DFT results

[r²SCAN] (10-10)-oriented Nb2V3Al surface (P63/mmc), 4.2 Å thin film: surface energy = 2.69 J/m2
[GGA-PBEsol] (100)-oriented Ti2TaRu3 surface (Cmmm), 8.7 Å thin film: work function = 4.67 eV
[AM05] Mg2Pt9Sb (P4/mmm): density of states within about 0.4 eV of the Fermi level = 0.617 states/eV per atom
[r²SCAN] (11-20)-oriented LaTiNi2Ge2 surface (P-3m1), 6.1 Å thin film: surface energy = 1.72 J/m2
[r2SCAN+D3(BJ)] Hf3VS2Se6 (Cm), sheet, 2 layers: work function = 5.91 eV
[r²SCAN] (100)-oriented ordered W0.8Mo0.2 surface (I4/m), 10.6 Å thin film: work function = 4.25 eV
[SevenNet-l3i5 (machine-learned potential)] (100)-oriented BaNi3Ga2 surface (P-1), 8.2 Å thin film (remark: doubtful): surface energy = 0.73 J/m2
[vdW-DF-C09] MgMoF6 (C2/m): lowest optical phonon at the zone centre (negative if imaginary) = 79.00 cm⁻¹
[GGA-PBEsol] Rh3Ni4, thin film exposing the (001) face, thickness ≈ 12 Å, indexed as {100} in the underlying cubic cell, Co substituted for the outermost Rh: mean distance to the nearest neighbour = 2.432 Å, height between the outermost atoms = 9.870 Å, distance from a replaced site to the nearest atom of the rest of the film = 2.372 Å
[r²SCAN] monoclinic gallium(III) selenide, In at the Ga position (In_Ga) (site 2 of 2), substitution level 1/12: lattice constant a = 6.756 Å, lattice constant b = 11.89 Å, lattice constant c = 6.715 Å, mean distance from the doped site to its 4 nearest neighbours = 2.598 Å, change in volume per atom = 1.685 %
[HISS] (101)-oriented Pd3Al surface (I4/mcm), 6.7 Å thin film: density of states within about 0.2 eV of the Fermi level = 0.195 states/eV per atom
[vdW-DF3-opt1] Nb2Ni (I4/mcm), (101) surface, 11.4 Å film (remark: doubtful: it includes the strain energy of another functional's geometry): surface energy = 2.75 J/m2
[HSE] HfSnO4 (Pmmm), neutral Hf monovacancy (V_Hf) (site 2 of 2), periodic cell with 24 atoms: theoretical gap between filled and empty levels = 0.744 eV, net spin moment of the cell = 4 μB, largest spin moment on one atom = 0.709 μB
[r²SCAN] Ca4Ru2CoIrSn8 (Cm): density of states within about 0.4 eV of the Fermi level = 0.481 states/eV per atom, energy of mixing from Ca2RuIrSn4 and Ca2RuCoSn4 in the Amm2 structure = 0.035 meV/atom
[r²SCAN] TiNi2Al5, (100) film, about 8 Å thick (on the ordered crystal's own axes), with Si for the outermost Al: work function = 4.83 eV
[TASK] Sb2SeTe2 (P21/m), free-standing 2D crystal, number of layers: 3: ionization energy = 4.75 eV
[rVV10] In6TeS2Se3 (P3m1), P at the S position (P_S) (site 1 of 2), 12.5% P doping (remark: doubtful): net spin moment of the cell = 0.333 μB, largest spin moment on one atom = 0.065 μB
[LDA] cesium tetrafluoroborate (CsBF4) (Pnma), (001)-oriented surface, 11.5 Å thin film: ionization energy = 8.57 eV
[HSEsol] Ca6Pd2Ge (P31m), Ag at the Pd position (Ag_Pd), substitution level 1/6: density of states within about 0.4 eV of the Fermi level = 0.461 states/eV per atom
[r2SCAN+SOC] (10-10)-oriented SrAu3 surface (R-3m), 12.1 Å thin film: work function = 3.78 eV
[GGA-PBEsol] WMo3S2Se6 (Pm), vanadium at the Mo position (site 2 of 3), substitution level 1/6 (remark: doubtful: the moment doesn't fit the electron count, so bands are partly filled on this k-mesh): net spin moment of the cell = 0.656 μB, largest spin moment on one atom = 0.354 μB
[SevenNet-l3i5 (machine-learned potential)] Mg2AgGaSe2S2 (Fmm2): energy of formation = -0.90 eV/atom
[r²SCAN] Sc2RuAgC (P4/mmm), Si at the C position (Si_C), substitution level 1/6: lattice constant a = 4.652 Å, lattice constant c = 3.942 Å, mean distance from the doped site to its 2 nearest neighbours = 2.233 Å, change in volume per atom = 5.176 %
[MACE-MPA-0 (machine-learned potential)] (11-20)-oriented Sr2RhGa surface (R3m), 8.6 Å thin film: surface energy = 0.53 J/m2